We ran hybrid DFT (HSE06) on a complex of Ca substituting for Al and S substituting for N in AlN (charge +1, spin 1/2, about Cs symmetry, nucleus: N with 3 Al at 1.89 to 1.97 Å and 1 Ca at 2.18 Å, with the most spin) and found that its principal ¹⁴N hyperfine value (smallest in size) is -10.5 MHz, its principal ¹⁴N hyperfine value (middle in size) is -10.6 MHz, its principal ¹⁴N hyperfine value (largest in size) is 95.6 MHz and its core-polarization part of the isotropic ¹⁴N hyperfine coupling is -35.3 MHz. When Nb substituting for Ca in CaF2 [Fm-3m] is calculated with DD-RSH-CAM (remark: less sure for a partly filled d or f shell; the host's gap may be too wide), the transition level above valence band (0/-1) is 12.21 eV and the transition level below conduction band (0/-1) is 1.13 eV. We ran LC-ωPBE-D3(BJ)/SMD//B3LYP-D4 on Si–O bond cleavage in SiF3-OSiH3 (a cluster model of SiO2) by HF2⁻ in aqueous solution (3 further explicit waters, etchant at 1 mol/L, an alternative to the lowest path found, associative path) (remark: this method missed its lab check) and found that its Gibbs energy barrier at 25 °C (largest rise from the reactants or any minimum reached first) is 27.7 kJ/mol. We ran DFT (r2SCAN) on Si_P at the P core of the 30° Shockley partial dislocation in GaP [F-43m] (Burgers vector 1/6⟨112⟩, line along ⟨110⟩, glide plane (111), core structure: glide set, with its core atoms paired along the line, one defect per 15.4 Å of line) (remark: this method missed its lab check in Si; includes the potential of a charged line, which depends on the cell) and found that its binding energy to the dislocation (positive if they attract, charge -1) is 0.83 eV. When CF3CHO* → CF3CO* + H* on Ir(111) precovered with 3.9 N/nm² (1.03 nm² cell) is calculated with harmonic transition-state theory on rev-vdW-DF2 (remark: this method missed its lab check on clean surfaces' barriers; any barrier to entering the layer is left out), the log10 of the reaction probability per collision from the gas (300 °C, if the layer doesn't block it) is -0.2. When N substituting for O in YAG (Y3Al5O12) is calculated with r2SCAN with HSE06 band edges (remark: an unsure finite-size correction; the host's gap may be too narrow; this method missed its lab check), the transition level above valence band (+4/+3) is 1.39 eV and the transition level below conduction band (+4/+3) is 4.87 eV. We ran r2SCAN+rVV10 on a slab model of the orthorhombic Pca21 Hf0.5Zr0.5O2 (001) surface (free-standing, 6 cation layers) (polar axis c, Hf and Zr in alternate planes, 1×2 cell, with 1 × (F⁻ added on the positive face and O replaced by F on the negative face) per 53 Å² cell) (remark: not checked against measurements; the k-mesh can miss a band edge) and found that its electron affinity (polarization's negative face) is 3.74 eV and its computed band gap (counting any surface states) is 4.00 eV. When the ligand transfer F* + AlCl(CH3)2 → CH3* + AlFCl(CH3), which hands CH3 to a top Sc atom (originally bonded to 6 F) on ScF3(100) at its sixfold site (1.62 nm² cell) is calculated with HSE06-D3(BJ)//r2SCAN+rVV10 (remark: not checked against measurements), the energy of the most strongly bound state found (relative to the separated reactants) is -2.46 eV and the reaction energy (from the most strongly bound state found to the separated products) is 3.14 eV.